When one H2O molecule in LaAlO$_{3}$ in non-crystalline form (at one cell's lowest site, centred 2.27 Å from the nearest atom of the undisturbed glass, closest contact H to O 1.53 Å, at rest) is calculated with r2SCAN+rVV10 (remark: a learned potential made the glass; for the intact gas, which may also react with the glass), the 7th highest harmonic eigenfrequency of the guest with the glass immobilised is 400 cm-1, the 8th highest harmonic eigenfrequency of the guest with the glass immobilised is 280 cm-1 and the 9th highest harmonic eigenfrequency of the guest with the glass immobilised is 220 cm-1. When one Ne atom in MgAl$_{2}$O$_{4}$ in non-crystalline form (at one cell's bottleneck, in a ring of 5 Al and 5 O atoms, centred 1.16 Å from the nearest atom of the undisturbed glass, closest contact Ne to Al 2.15 Å, at the transition state) is calculated with r2SCAN+rVV10 (remark: a learned potential made the glass; bonds of the glass change), the rigid-host harmonic ω$_{max}$ of the guest is 460 cm-1 and the harmonic vibrational frequency of the guest's 2nd highest mode with the glass atoms frozen is 280 cm-1. We ran r2SCAN+rVV10 on one Kr atom in amorphous GeS2 (at one cell's lowest site, centred 3.35 Å from the nearest atom of the undisturbed glass, closest contact Kr to S 3.43 Å, at rest) (remark: a learned potential made the glass) and found that its rigid-host harmonic ω$_{max}$ of the guest is 70 cm-1, its harmonic vibrational frequency of the guest's 2nd highest mode with the glass atoms frozen is 50 cm-1 and its 3rd highest harmonic frequency of the guest (host atoms fixed) is 30 cm-1. When one H2 molecule in ZnSnO$_{3}$ in non-crystalline form (at one cell's lowest site, centred 2.29 Å from the nearest atom of the undisturbed glass, closest contact H to O 2.16 Å, at rest) is calculated with r2SCAN+rVV10 (remark: a learned potential made the glass; for the intact gas, which may also react with the glass; a lower site may be missing), the rigid-host harmonic ω$_{max}$ of the guest is 4290 cm-1, the harmonic vibrational frequency of the guest's 2nd highest mode with the glass atoms frozen is 710 cm-1, the 3rd highest harmonic frequency of the guest (host atoms fixed) is 560 cm-1, the 4th highest harmonic eigenfrequency of the guest with the glass immobilised is 510 cm-1, the 5th highest harmonic eigenfrequency of the guest with the glass immobilised is 410 cm-1 and the 6th highest harmonic eigenfrequency of the guest with the glass immobilised is 340 cm-1. When one N2 molecule in amorphous ZrSiO4 (at one cell's bottleneck, in a ring of 1 Zr, 6 Si and 7 O atoms, centred 1.69 Å from the nearest atom of the undisturbed glass, closest contact N to O 2.46 Å, at the transition state) is calculated with r2SCAN+rVV10 (remark: a learned potential made the glass), the rigid-host harmonic ω$_{max}$ of the guest is 2450 cm-1, the harmonic vibrational frequency of the guest's 2nd highest mode with the glass atoms frozen is 360 cm-1, the 3rd highest harmonic frequency of the guest (host atoms fixed) is 340 cm-1, the 4th highest harmonic eigenfrequency of the guest with the glass immobilised is 240 cm-1 and the 5th highest harmonic eigenfrequency of the guest with the glass immobilised is 230 cm-1.